Calculations on HfCl4 adsorbed on a full inhibitor layer of butanoic acid (bound by nPrCOOH + OH* → C4H7O2* + H2O; 3.4 per nm²) on amorphous SiO₂ surface bearing 4.1 OH groups per nm² (1.45 nm² cell) with r2SCAN+rVV10 (remark: not checked against measurements; one patch of a glass that a learned potential made; the slab has a lower form) yield a molecular ΔE_ads (negative for binding) of -1.65 eV.